Crystal  Space group  System  Method  Remark  Formation energy E<sub>f</sub> [eV]
tetragonal Mg2 Y3  No. 123  neutral antisite Y on the Mg sublattice (YMg) (site 1 of 2), Y-rich environment, 40 atoms per supercell  PET-OMat-S (machine-learned potential)  -  0.64
Mg3La4  Cmmm  neutral Mg vacancy (site 1 of 2), 28-atom cell, Mg-rich  MACE-MPA-0 (machine-learned potential)  -  1.04
trigonal Pt3 Se7 Te1 Zr1  No. 156  neutral Pt vacancy defect (VPt) (site 3 of 3), 36-atom cell, chemical potentials of the pure elements  HSE06+D3(BJ)  doubtful: it includes the strain energy of another functional's geometry  3.20
monoclinic Au1 Pd5  No. 12  neutral Pd vacancy defect (VPd) (site 3 of 3), Au-rich environment, 36 atoms per supercell  DFT (PBEsol)  -  1.26
tetragonal Al1 In1 N4 Sc2  No. 123  neutral In vacancy defect (VIn), 32-atom cell, chemical potentials of the pure elements  DFT-LDA  doubtful: it includes the strain energy of another functional's geometry  4.11
trigonal Al3 Fe8 Nb1  No. 156  neutral antisite Nb on the Al sublattice (NbAl) (next to 3 Al, 12 Fe and 1 Nb), 36-atom cell, chemical potentials of the pure elements  SevenNet-l3i5 (machine-learned potential)  -  0.01
tetragonal Al4 Ni2 Pt1 Ru1  No. 99  neutral Ru vacancy defect (VRu), 32-atom cell, chemical potentials of the pure elements  HSE06 hybrid DFT  doubtful: it includes the strain energy of another functional's geometry  2.53
tetragonal Hf1 Zn8  No. 139  neutral interstitial C atom (C<sub>i</sub>), Hf-rich environment, 27 atoms per supercell  SevenNet-l3i5 (machine-learned potential)  -  1.49
tetragonal Pd1 Sc2 Zr1  No. 123  neutral antisite Pd on the Zr sublattice (PdZr), 32-atom cell, chemical potentials of the pure elements  r2SCAN meta-GGA  -  -0.97
tetragonal Al4 Co2 Ni1 Ru1  No. 123  neutral Ru vacancy defect (VRu), 32-atom cell, chemical potentials of the pure elements  DFT-LDA  doubtful: it includes the strain energy of another functional's geometry  1.99
tetragonal Fe1 Pd9 Sn2  No. 123  neutral interstitial H atom (H<sub>i</sub>), 24-atom cell, chemical potentials of the pure elements  MACE-MPA-0 (machine-learned potential)  -  -0.22
triclinic ordered Hg<sub>0.625</sub>Zn<sub>0.375</sub>Te  No. 1  neutral Te vacancy defect (VTe) (site 4 of 8), 32-atom cell, chemical potentials of the pure elements  r2SCAN+D3(BJ)  -  1.51
MgCd6HgTe8  P1  neutral Hg interstitial, 32-atom cell, from the pure elements  optB86b-vdW  doubtful: it includes the strain energy of another functional's geometry  1.10
Mn4CuAl5  P4/mmm  neutral Mn vacancy (site 2 of 2), 40-atom cell, from the pure elements  r2SCAN meta-GGA  -  1.29
RbBeF3  P212121  neutral F vacancy (site 1 of 3), 40-atom cell, from the pure elements  r2SCAN+rVV10  -  7.32
Ga4NPAs2  P-4m2  neutral As-on-P antisite, 32-atom cell, from the pure elements  PET-OMat-S (machine-learned potential)  -  0.29
SrCuP  P-6m2  neutral P vacancy, 24-atom cell, from the pure elements  AM05  doubtful: it includes the strain energy of another functional's geometry  3.29
Ba2La4As3N2  I4/mmm  neutral As vacancy (8-fold site), 33-atom cell, from the pure elements  DFT (PBEsol)  -  3.82
V2Se3  -  neutral Se vacancy (site 1 of 3) in a sheet, 30-atom cell, V-rich  r2SCAN meta-GGA  -  1.88
Fe2CoPtB2  Fmm2  neutral Co-on-Pt antisite, 36-atom cell, from the pure elements  PET-OMat-S (machine-learned potential)  -  -0.62
orthorhombic Ag5 Au1 In2  No. 55  neutral In vacancy defect (VIn), 32-atom cell, chemical potentials of the pure elements  DFT-LDA  doubtful: it includes the strain energy of another functional's geometry  1.81
tetragonal Rh1 Ru3 Si4 Y2  No. 115  neutral antisite Rh on the Ru sublattice (RhRu) (site 3 of 3), 30-atom cell, chemical potentials of the pure elements  r2SCAN+SOC  doubtful: it includes the strain energy of another functional's geometry  -0.47
tetragonal Bi3 Pd12 Pt1  No. 123  neutral Pd vacancy defect (VPd) (site 3 of 5), 32-atom cell, chemical potentials of the pure elements  optB88-vdW  doubtful: it includes the strain energy of another functional's geometry  0.26
monoclinic Mg6 Pt1 Rh1  No. 12  neutral antisite Pt on the Mg sublattice (PtMg) (4-fold site), 32-atom cell, chemical potentials of the pure elements  r2SCAN meta-GGA  doubtful: it includes the strain energy of another functional's geometry  -0.55
monoclinic Al4 C3 N1 Ti8  No. 10  neutral N self-interstitial (N<sub>i</sub>), 32-atom cell, chemical potentials of the pure elements  HSE06 hybrid DFT  doubtful: it includes the strain energy of another functional's geometry  -1.13
monoclinic Ca3 O12 Sn4 Sr1  No. 6  neutral O vacancy defect (VO) (site 3 of 8), 40-atom cell, chemical potentials of the pure elements  MACE-MPA-0 (machine-learned potential)  -  4.40
trigonal ordered W<sub>0.75</sub>Mo<sub>0.25</sub>Mn<sub>2</sub>  No. 156  neutral antisite W on the Mn sublattice (WMn) (site 4 of 4), 36-atom cell, chemical potentials of the pure elements  r2SCAN+rVV10  -  0.84
monoclinic Ag2 La2 Sn3  No. 11  neutral La vacancy defect (VLa) (12-fold site), 28-atom cell, chemical potentials of the pure elements  PET-OMat-S (machine-learned potential)  -  3.12
MgCdZn2Te4  R3m  neutral Cd-on-Zn antisite (site 1 of 2), 32-atom cell, from the pure elements  MACE-MPA-0 (machine-learned potential)  -  -0.02
tetragonal Li1 O2 V1  No. 141  neutral O self-interstitial (O<sub>i</sub>), 32-atom cell, chemical potentials of the pure elements  WC  doubtful: it includes the strain energy of another functional's geometry  1.41
monoclinic Hf1 Nb11  No. 12  neutral Nb vacancy defect (VNb) (site 5 of 5), Nb-rich environment, 36 atoms per supercell  r2SCAN meta-GGA  -  2.79
monoclinic Ag2 Ba8 Pt1 Rh1  No. 10  neutral Ba vacancy defect (VBa) (next to 2 Ag and 1 Rh), 24-atom cell, chemical potentials of the pure elements  HSE06 hybrid DFT  doubtful: it includes the strain energy of another functional's geometry  1.53